{"formula": "V_O + 2 H near the amorphous SiO₂/amorphous InGaZnO₄ interface, model 2", "case": "6.6 Å into the amorphous InGaZnO4 from interface 1", "xc": "HISS", "remark": "one site in one model; the passivant doesn't stay bonded at the defect; includes a wider rearrangement of the stack; an unsure charge correction; not checked against measurements", "binding energy (positive if bound) relative to 2 free H atoms (Fermi level at the CBM of amorphous InGaZnO4) [eV]": 7.01}
{"formula": "O vacancy decorated with 2 H atoms near the amorphous Al₂O₃/amorphous InGaZn₄O₇ interface", "case": "2.2 Å into the amorphous InGaZn4O7 from interface 1", "xc": "HISS", "remark": "one site in one model; a lower structure may be missing; not checked against measurements", "binding energy (positive if bound) relative to 2 free H atoms (charge +2 before and after) [eV]": 5.98}
{"formula": "V_O + 2 H near the m-HfO₂(001)/a-SiO₂ interface", "case": "1.5 Å into the monoclinic HfO2 from interface 1", "xc": "HISS", "remark": "one site in one model; not checked against measurements", "binding energy (positive if bound) relative to 2 free H atoms (charge +2 before and after) [eV]": 6.33, "binding energy (positive if bound) relative to 2 free H atoms (charge +1 before and after) [eV]": 4.97, "binding energy (positive if bound) relative to 2 free H atoms (charge 0 before and after) [eV]": 6.09, "binding energy (positive if bound) relative to 2 free H atoms (charge -1 before and after) [eV]": 6.32, "binding energy (positive if bound) relative to 2 free H atoms (charge -2 before and after) [eV]": 6.81, "binding energy (positive if bound) relative to 2 free H atoms (Fermi level at mid-gap of monoclinic HfO2) [eV]": 6.33}
{"formula": "O vacancy with added 2 H near the interface of orthorhombic Hf0.5Zr0.5O2(100) on amorphous SiO2", "case": "0.3 Å into the orthorhombic Hf0.5Zr0.5O2 from interface 1", "xc": "HISS", "remark": "one site in one model; the passivant doesn't stay bonded at the defect; not checked against measurements", "binding energy (positive if bound) relative to 2 free H atoms (Fermi level at the VBM of orthorhombic Hf0.5Zr0.5O2) [eV]": 11.83, "binding energy (positive if bound) relative to 2 free H atoms (Fermi level at mid-gap of orthorhombic Hf0.5Zr0.5O2) [eV]": 5.39}
{"formula": "an O vacancy with added 2 H near the interface of amorphous Al2O3 on amorphous InGaZnO4", "case": "2.5 Å into the amorphous InGaZnO4 from interface 2", "xc": "DFT (r2SCAN)", "remark": "one site in one model; a nearby site is lower; a lower state of another sort isn't counted; a lower structure may be missing; includes a wider rearrangement of the stack; not checked against measurements", "binding energy (positive if bound) relative to 2 free H atoms (charge +2 before and after) [eV]": 6.23}
{"formula": "an O vacancy with added 2 H near the interface of amorphous HfO2 on amorphous InGaZn4O7", "case": "1.8 Å into the amorphous HfO2 from interface 1", "xc": "DFT (r2SCAN)", "remark": "one site in one model; the defect moves or rebonds away from this site; a lower structure may be missing; the passivant doesn't stay bonded at the defect; not checked against measurements", "binding energy (positive if bound) relative to 2 free H atoms (Fermi level at the VBM of amorphous InGaZn4O7) [eV]": 8.27, "binding energy (positive if bound) relative to 2 free H atoms (Fermi level at mid-gap of amorphous InGaZn4O7) [eV]": 6.95, "binding energy (positive if bound) relative to 2 free H atoms (Fermi level at the CBM of amorphous InGaZn4O7) [eV]": 5.63}
{"formula": "O vacancy decorated with 2 H atoms near the amorphous HfO₂/amorphous InGa₃Zn₂O₈ interface", "case": "1.0 Å into the amorphous HfO2 from interface 1", "xc": "DFT (r2SCAN)", "remark": "one site in one model; not checked against measurements", "binding energy (positive if bound) relative to 2 free H atoms (charge 0 before and after) [eV]": 6.45}
{"formula": "O vacancy with added 2 H near the interface of HfO2 on Si(001)", "case": "0.3 Å into the amorphous HfO2 from interface 1, the upper (001) face of Si against HfO2", "xc": "hybrid DFT (HSE06)", "remark": "one site in one model; a lower structure may be missing; the passivant doesn't stay bonded at the defect; its depth differs with its charge; not checked against measurements", "binding energy (positive if bound) relative to 2 free H atoms (charge +2 before and after) [eV]": 6.55}
{"formula": "oxygen vacancy complexed with 2 H in the vicinity of the interface of amorphous Al₂O₃ with bixbyite-type In₂O₃(001)", "case": "1.2 Å into the amorphous Al2O3 from interface 1", "xc": "DFT (r2SCAN)", "remark": "one site in one model; a lower structure may be missing; the passivant doesn't stay bonded at the defect; includes a wider rearrangement of the stack; its depth differs with its charge; not checked against measurements", "binding energy (positive if bound) relative to 2 free H atoms (Fermi level at the VBM of bixbyite In2O3) [eV]": 8.77, "binding energy (positive if bound) relative to 2 free H atoms (Fermi level at mid-gap of bixbyite In2O3) [eV]": 7.10, "binding energy (positive if bound) relative to 2 free H atoms (Fermi level at the CBM of bixbyite In2O3) [eV]": 5.43}
{"formula": "O vacancy decorated with 2 H atoms near the amorphous Al₂O₃/amorphous InGa₃Zn₂O₈ interface", "case": "0.4 Å into the amorphous Al2O3 from interface 2", "xc": "hybrid DFT (HSE06)", "remark": "one site in one model; not checked against measurements", "binding energy (positive if bound) relative to 2 free H atoms (charge +1 before and after) [eV]": 3.41}
{"formula": "O vacancy with added 2 H near the interface of amorphous HfO2 on monolayer WSe2", "case": "2.0 Å into the amorphous HfO2 from interface 1", "xc": "r²SCAN+rVV10", "remark": "one site in one model; not checked against measurements", "binding energy (positive if bound) relative to 2 free H atoms (charge +1 before and after) [eV]": 4.84, "binding energy (positive if bound) relative to 2 free H atoms (charge 0 before and after) [eV]": 6.55}
{"formula": "O vacancy with added 2 H near the interface of amorphous Al2O3 on β-Ga2O3(-201)", "case": "1.1 Å into the β-Ga2O3 from interface 1", "xc": "DFT (r2SCAN)", "remark": "one site in one model; not checked against measurements", "binding energy (positive if bound) relative to 2 free H atoms (charge +2 before and after) [eV]": 6.11, "binding energy (positive if bound) relative to 2 free H atoms (Fermi level at the CBM of β-Ga2O3) [eV]": 2.94}
{"formula": "Si vacancy with added 2 H near the interface of SiO2 on the polar faces of 4H-SiC", "case": "3.2 Å into the 4H-SiC from interface 1, the Si face, (0001), of 4H-SiC against SiO2", "xc": "DFT (r2SCAN)", "remark": "one site in one model; the defect moves or rebonds away from this site; a broken-symmetry spin state; not checked against measurements", "binding energy (positive if bound) relative to 2 free H atoms (charge 0 before and after) [eV]": 8.44, "binding energy (positive if bound) relative to 2 free H atoms (Fermi level at the VBM of 4H-SiC) [eV]": 6.05}
{"formula": "O vacancy decorated with 2 H atoms near the amorphous HfO₂/amorphous In₂O₃ interface", "case": "2.4 Å into the amorphous In2O3 from interface 1", "xc": "DFT (r2SCAN)", "remark": "one site in one model; a lower structure may be missing; not checked against measurements", "binding energy (positive if bound) relative to 2 free H atoms (charge +2 before and after) [eV]": 5.20}
{"formula": "an In vacancy with added 2 H near the interface of amorphous Al2O3 on amorphous In3GaZn2O8", "case": "2.3 Å into the amorphous In3GaZn2O8 from interface 1", "xc": "DFT (r2SCAN)", "remark": "one site in one model; includes a wider rearrangement of the stack; not checked against measurements", "binding energy (positive if bound) relative to 2 free H atoms (charge +2 before and after) [eV]": 9.33, "binding energy (positive if bound) relative to 2 free H atoms (charge -1 before and after) [eV]": 9.12, "binding energy (positive if bound) relative to 2 free H atoms (Fermi level at the VBM of amorphous In3GaZn2O8) [eV]": 9.40, "binding energy (positive if bound) relative to 2 free H atoms (Fermi level at the CBM of amorphous In3GaZn2O8) [eV]": 8.72}
{"formula": "O vacancy decorated with 2 H atoms near the amorphous Al₂O₃/amorphous SiO₂ interface", "case": "2.1 Å into the amorphous Al2O3 from interface 1", "xc": "HISS", "remark": "one site in one model; an unsure charge correction; a lower structure may be missing; not checked against measurements", "binding energy (positive if bound) relative to 2 free H atoms (charge +2 before and after) [eV]": 4.15, "binding energy (positive if bound) relative to 2 free H atoms (Fermi level at mid-gap of amorphous Al2O3) [eV]": 4.15}
{"formula": "regular Si-Si bond with added 2 H near the interface of SiO2 on Si(001) (model 2)", "case": "1.9 Å into the Si from interface 1", "xc": "HISS", "remark": "one site in one model; not checked against measurements", "binding energy (positive if bound) relative to 2 free H atoms (charge +2 before and after) [eV]": 4.88, "binding energy (positive if bound) relative to 2 free H atoms (charge +1 before and after) [eV]": 4.40}
{"formula": "O vacancy decorated with 2 H atoms near the amorphous HfO₂/amorphous InGaZnO₄ interface", "case": "5.7 Å into the amorphous HfO2 from interface 1", "xc": "hybrid DFT (HSE06)", "remark": "one site in one model; a lower structure may be missing; the passivant doesn't stay bonded at the defect; includes a wider rearrangement of the stack; not checked against measurements", "binding energy (positive if bound) relative to 2 free H atoms (Fermi level at the VBM of amorphous InGaZnO4) [eV]": 11.34, "binding energy (positive if bound) relative to 2 free H atoms (Fermi level at mid-gap of amorphous InGaZnO4) [eV]": 8.71, "binding energy (positive if bound) relative to 2 free H atoms (Fermi level at the CBM of amorphous InGaZnO4) [eV]": 6.09}